Calculated properties

Li2V(PO4)F2 [P1]
functional: r2SCAN+U
heat of formation: -2.8 eV atom⁻¹

Li2Mo3N2S4 [Cm]
functional: r2SCAN meta-GGA
heat of formation: -0.9 eV atom⁻¹

Lu3GeN [Pm-3m]
functional: DFT (PBE)
heat of formation: -0.9 eV atom⁻¹

Fe2TiGa [Fm-3m]
functional: r2SCAN meta-GGA
heat of formation: -0.2 eV atom⁻¹

Ti6Nb2Se [P-62m]
functional: r2SCAN meta-GGA
heat of formation: -0.2 eV atom⁻¹

MnCoP [F-43m]
functional: r2SCAN meta-GGA
heat of formation: -0.4 eV atom⁻¹

RbLiHgCl4 [I-4]
functional: HSEsol
heat of formation: -1.5 eV atom⁻¹

Bi4CuCoO8 [P4cc]
functional: r2SCAN+U
heat of formation: -1.3 eV atom⁻¹

Cs2CeCl4F2 [C2/m]
functional: r2SCAN+rVV10
heat of formation: -2.8 eV atom⁻¹

CuGaSeS [I2_12_12_1]
functional: HSE06 hybrid DFT
heat of formation: -0.7 eV atom⁻¹

CsLiBeTe2 [Cmme]
functional: r2SCAN+rVV10
heat of formation: -1.0 eV atom⁻¹

Li2PtS2 [Immm]
functional: r2SCAN+D4
heat of formation: -1.0 eV atom⁻¹